Calculated properties

When BN [#216] (+1.5% [110]/[001] shear strain) is calculated with LDA, the lowest Γ-point phonon frequency excluding acoustic modes (imaginary reported as negative) is 1057 cm⁻¹.
We ran r²SCAN on Nb2MoO8 [#1] (ε_biax = +0.8% in the (001) plane) and found that its cell volume per atom is 14.2 A^3/atom.
We ran r²SCAN on In3Al2P3As2 [#44] (+2% biaxial (001) strain at constant perpendicular cell length) and found that its ΔE vs. the undeformed cell is 9.438 meV per atom and its mean biaxial stress (tension positive) is 2.954 GPa.
When InGa2B2P5 [#160] (pressure: 1.5 GPa) is calculated with HSE06, the calculated smallest direct gap is 1.053 eV.
We ran HSE06 on Sc3GeSe2 [#71] and found that its lowest Γ-point phonon frequency excluding acoustic modes (imaginary reported as negative) is 108.4 cm⁻¹.
We ran PET-OMat-S (machine-learned potential) on Nb4Cu [#69] (remark: without LO-TO splitting) and found that its top zone-centre optical mode is 221 cm⁻¹.
We ran PET-OMAD-S (machine-learned potential) on SrInP [P3m1] and found that its cell volume per atom is 27.4 A^3/atom.
We ran mTASK on CsRbCdMg2O4 [#8] (remark: doubtful) and found that its hole conductivity effective mass (directional harmonic mean) is 2.360 m0.